Calculated properties

crystal & space group & functional & remark & Pugh ratio (K/G) & longitudinal acoustic velocity [km s⁻¹] & transverse speed of sound [km s⁻¹] & average speed of sound [km s⁻¹] & Debye temperature (Θ_D) [K] & minimum phonon thermal conductivity [W m⁻¹ K⁻¹] \\
\hline
monoclinic Bi4Pd5 & C2/m, #12 & r2SCAN meta-GGA & metallic, and in good metals electrons carry most of the heat & 5.02 & 3.35 & 1.33 & 1.50 & 163 & 0.44 \\
tetragonal Cd5TeS4 & I-4m2, #119 & r²SCAN+rVV10 & - & 3.86 & 3.92 & 1.72 & 1.94 & 193 & 0.46 \\
CdCN2 & R-3m & r2SCAN meta-GGA & - & 4.18 & 5.21 & 2.22 & 2.51 & 316 & 0.96 \\
CoRu3Al4 & I4/mmm & r2SCAN meta-GGA & metallic, and in good metals electrons carry most of the heat & 1.62 & 6.85 & 3.99 & 4.43 & 562 & 1.5 \\
monoclinic La4Sb2AsP & P2/m, #10 & r²SCAN+rVV10 & metallic, and in good metals electrons carry most of the heat & 1.69 & 4.42 & 2.55 & 2.83 & 266 & 0.53 \\
orthorhombic K4P21I & Cmcm, #63 & r²SCAN+rVV10 & - & 1.66 & 4.13 & 2.38 & 2.65 & 266 & 0.56 \\
La5Zn2Sn5 & C2/m & r2SCAN meta-GGA & metallic, and in good metals electrons carry most of the heat & 2.15 & 3.66 & 1.96 & 2.19 & 212 & 0.44 \\
tetragonal Pd3CoTi8 & P4/mmm, #123 & r2SCAN meta-GGA & metallic, and in good metals electrons carry most of the heat & 2.28 & 5.91 & 3.11 & 3.48 & 414 & 1.1 \\
triclinic AlGa & P-1, #2 & r2SCAN meta-GGA & metallic, and in good metals electrons carry most of the heat & 5.13 & 4.37 & 1.72 & 1.95 & 228 & 0.67 \\
trigonal TiZrCSe & P-3m1, #164 & r2SCAN meta-GGA & metallic, and in good metals electrons carry most of the heat & 1.38 & 7.08 & 4.30 & 4.75 & 574 & 1.4 \\
Fe2Rh5Zn & I4/mmm & r2SCAN meta-GGA & metallic, and in good metals electrons carry most of the heat & 2.55 & 5.57 & 2.82 & 3.17 & 396 & 1.1 \\
Ag2SiF7 & C2/c & r²SCAN+rVV10 & - & 2.80 & 4.01 & 1.97 & 2.22 & 288 & 0.85 \\
monoclinic Al10Ba3GeO20 & C2/m, #12 & r2SCAN meta-GGA & - & 1.86 & 7.40 & 4.14 & 4.61 & 595 & 1.6 \\
cubic Al6Sr4O12S & I-43m, #217 & r2SCAN meta-GGA & - & 2.73 & 6.57 & 3.26 & 3.66 & 421 & 1.1 \\
tetragonal Mo5W2V & I4/mmm, #139 & r2SCAN meta-GGA & metallic, and in good metals electrons carry most of the heat & 2.15 & 6.09 & 3.26 & 3.64 & 436 & 1.1 \\
orthorhombic BaCoPO4F & P212121, #19 & r²SCAN+U & - & 2.15 & 5.06 & 2.71 & 3.03 & 382 & 1.0 \\